DFT results

| formula | symmetry | system | theory | remark | 295 K ordinary Hall coeff. (low field, B along a, − for electrons, + for holes) [×10⁻¹⁰ m³/C] | 295 K ordinary Hall coeff. (low field, B along b, − for electrons, + for holes) [×10⁻¹⁰ m³/C] | weak-field ordinary Hall constant at 295 K for a c-axis field (positive if hole-like) [×10⁻¹⁰ m³/C] | 295 K ordinary Hall coeff. (low field, avg. over directions, − for electrons, + for holes) [×10⁻¹⁰ m³/C] |
|---|---|---|---|---|---|---|---|---|
| LiCaSi2 | Pnma | r2SCAN structure, axes b < a < c | r2SCAN + Boltzmann transport with a constant relaxation time | this method missed its lab check on Hall coefficients for a constant mean free path; so anisotropic that a polycrystal's value can lie far from the mean | 5.20 | 19.9 | 4.45 | 9.84 |
| TaFeP | Pnma | r2SCAN structure, axes b < a < c | r2SCAN + spin-orbit coupling + Boltzmann transport with a constant relaxation time | the same calculation in r2SCAN missed its lab check on Hall coefficients for a constant mean free path | -7.89 | 2.01 | -14.8 | -6.88 |